Simulation summary

Task: estimate the PET-OMAD-S (machine-learned potential) result for AsBi<sub>3</sub>Sb<sub>2</sub>Y<sub>6</sub> (C2) (+3% uniaxial strain parallel to [100]).
Answer: energy relative to the unstrained cell 5.376 meV/atom and uniaxial stress, positive in tension 2.080 GPa

Q: What does BEEF-vdW give for Al<sub>5</sub>CuNi<sub>2</sub> (Imm2)?
A: The density of states within about 0.2 eV of the Fermi level is 0.420 states/eV per atom.

Q: What does GGA-PBEsol give for BaLi<sub>4</sub>Y<sub>4</sub> (I4/mmm)?
A: The lowest optical phonon at the zone centre (negative if imaginary) is -68.03 cm⁻¹.

Q: What does r²SCAN give for Ir<sub>7</sub>V (P-6m2)?
A: The density of states within about 0.2 eV of the Fermi level is 0.834 states/eV per atom, the shear modulus (Hill average) is 169.7 GPa, the Young's modulus (Hill average) is 440.3 GPa, the elastic constant C11 is 640.0 GPa, the elastic constant C12 is 217.7 GPa and the elastic constant C13 is 213.9 GPa.

Q: What does MACE-MPA-0 (machine-learned potential) give for GeMn<sub>2</sub> (P-62m) (remark: doubtful: it relaxed to a cell whose proportions differ from the given one's by over 8%)?
A: The shear modulus (Hill average) is 50.16 GPa, the Young's modulus (Hill average) is 128.8 GPa, the elastic constant C11 is 214.7 GPa, the elastic constant C12 is 79.69 GPa, the elastic constant C13 is 91.05 GPa and the elastic constant C33 is 84.06 GPa.

Q: What does SCAN+rVV10 give for SSe<sub>2</sub>TeZn<sub>4</sub> (I-42m)?
A: The volume is 22.8 Å³/atom.

Task: estimate the HSEsol result for In<sub>3</sub>Ni<sub>12</sub>Sn (P4/mmm).
Answer: density of states within about 0.4 eV of the Fermi level 0.280 states/eV per atom, spin polarisation near the Fermi level 1.49 % and largest spin moment on one atom 0.604 μB

Task: estimate the evGW0@r2SCAN result for LiN3 (R-3m) (+3.38% shear strain between [0001] and [1-100]).
Answer: theoretical band gap 7.33 eV

Q: What does r²SCAN give for CoGeLa (P4/nmm) (remark: doubtful: it relaxed to a cell whose proportions differ from the given one's by over 8%)?
A: The net magnetic moment is 0.47 μB/atom.

Task: estimate the r²SCAN result for FHZn (Pmn2<sub>1</sub>) (lattice fixed to that of MgHF).
Answer: mean electron effective mass 0.34 m_e

Task: estimate the PBE0 result for CrRbSe<sub>4</sub>Sn (P1) (ordered, space group P1, 67% unlike pairs).
Answer: net magnetic moment 0.43 μB/atom

Task: estimate the PET-MAD-S 1.6 (machine-learned potential) result for CaCd (Fd-3m).
Answer: energy relative to the Pnma structure 82.88 meV/atom